compound & space group & system & functional & remark & result \\
\hline
Ag3Pt5 & Cmmm & - & DFT-PBEsol & - & B0 214 GPa \\
HgSTe4Zn4 & Imm2 & (100) surface, 6.4 Å film & DFT-HSE06 & - & mean nearest-neighbor separation 2.513 angstrom; slab thickness between the outermost nuclei 4.695 angstrom; closest atom–atom distance 2.269 angstrom \\
AgBC4P4 & P-43m & - & TPSS & - & atomic volume 28.2 Å³/atom \\
Se5SrY4 & R-3m & neutral Y vacancy defect (Vac_Y) (site 1 of 2), 30-atom cell, from the pure elements & rev-vdW-DF2 & doubtful: it includes the strain energy of another functional's geometry & E_f 0.92 eV \\
Br2F4Rb2Se & I4/mmm & neutral Se self-interstitial (Se_i), 36-atom cell & DFT-r2SCAN & - & maximum displacement of a host atom from its unrelaxed position 1.642 angstrom \\
Rh2Co3 & I4/mmm & (101) surface, 10.3 Å film & WC & doubtful: it includes the strain energy of another functional's geometry & surface energy per unit area 2.90 J m-2 \\
BiBrMnSe2 & - & slab cut parallel to the (001) plane, about 13 Å thick, with As for the outermost Bi & HSE12 & - & magnetic moment 1.00 μB/atom \\
NbNi2Pt6 & - & slab cut parallel to the (100) plane, about 11 Å thick (on the ordered crystal's own axes), with Au for the outermost Pt & optB88-vdW & - & density of electronic states g(E) within roughly 0.2 eV on either side of the Fermi level 0.824 states/eV per atom \\